Calculated properties

the gas-phase dissociative ionization e⁻ + Mg(NMe2)(OH) → Mg(OH) + NMe2⁺ + 2 e⁻ by ωB97M-V//ωB97X-D3(BJ) (remark: not checked against measurements; a ground state's spin is unsure; the ion is taken intact, though it has a lower isomer) → thermodynamic threshold (T = 0 K) 11.72 eV
interstitial F in amorphous In-Ga-Zn oxide (In:Ga:Zn = 3:1:2), at a site where it rests at charge -1 as a fluoride ion, with F bonded to Zn at 2.06 Å, In at 2.11 Å, Fermi level at the conduction band minimum, against ½F2 by HSE06 (relaxed in HSE06) (remark: a learned potential made the glass; not checked against measurements; one site in one model; includes a lasting rearrangement of the glass) → E<sub>form</sub>, charge state -1 -2.69 eV
free pair of neutral palladium and tantalum atoms, lowest potential curve found, separated-atom asymptote set to zero by scalar-relativistic r2SCAN (remark: not checked against measurements; lacks spin-orbit coupling, which matters here) → interatomic potential energy U(r) at r = 1.1 Å 139.6 eV, interatomic potential energy U(r) at r = 1.2 Å 85.29 eV, interatomic potential energy U(r) at r = 1.3 Å 51.36 eV, interatomic potential energy U(r) at r = 1.4 Å 30.16 eV, interatomic potential energy U(r) at r = 1.5 Å 16.91 eV, interatomic potential energy U(r) at r = 1.6 Å 8.670 eV
reaction Al(CH3)2(Cp)* → Al(CH3)(Cp)* + CH3* on Al/Sc-terminated Al3Sc(111) by harmonic transition-state theory on optB88-vdW//rev-vdW-DF2 (remark: the same calculation in rev-vdW-DF2 missed its lab check on barriers) → log10 of the forward rate constant in s⁻¹ at 200 °C 7.5, log10 of the forward rate constant in s⁻¹ at 300 °C 8.3, log10 of the forward rate constant in s⁻¹ at 400 °C 8.9, log10(k<sub>rev</sub>/s⁻¹) at 300 °C, per site at unit coverages 8.2, log10 of the probability of reaction per surface impingement from the gas at 300 °C 0.0
amorphous multicomponent oxide with In, Ga and Zn cations in a mole ratio of 10:1:1, O atom (bonded to 4 In; 2.79 Å from the defect) at interstitial H (charge -1; as H on metal; nearest metals In at 1.8 Å, In at 2.1 Å, In at 2.9 Å, In at 2.9 Å and In at 3.2 Å) by r2SCAN (remark: such values missed their lab check; a learned potential made the glass; usually not the lowest form at this charge) → ¹⁷O C_Q -2.03 MHz, EFG asymmetry parameter η 0.12
free pair of neutral aluminum and zirconium atoms, spin treatment: unrestricted, state: lowest found by scalar-relativistic Hartree-Fock (remark: unlike r2SCAN's) → net number of unpaired spins at a separation of 2 Å 5
pseudomorphic Mo overlayer on Ir(111) by r2SCAN+rVV10 (remark: this method missed its lab check on wetting) → differential formation energy per atom of monolayer 1, unstrained bulk metal reference (wetting if negative) 0.00 eV, film growth energy per atom for monolayer 2, referenced to the relaxed bulk metal 0.34 eV, film growth energy per atom for monolayer 3, referenced to the relaxed bulk metal 0.40 eV, difference in surface energy between the 1 ML-covered and clean substrate, film atoms referenced to the bulk metal -0.01 J/m², monolayer binding energy per adatom, relative to atoms in vacuum, for the first ML (> 0 if bound) 5.99 eV, burial energy per atom of the first monolayer, below the substrate's top layer -0.89 eV
unsupported 8-cation-layer ZrO<sub>2</sub> (112) slab cleaved from the tetragonal P42/nmc phase, planes indexed using lattice constants 3.6, 3.6, 5.2 Å, after adsorption of 3 H<sub>2</sub>O on each face of the 37 Å² cell by PBEsol on r2SCAN+rVV10 geometries (remark: the same calculation in r2SCAN+rVV10 missed its lab check; it may have no barrier to the lower form; only metastable) → γ<sub>surf</sub> (mean of both faces, relative to the crystal and free H2O at 0 K) -0.28 J/m², adsorption energy per H<sub>2</sub>O relative to the bare film (negative if favorable) -1.436 eV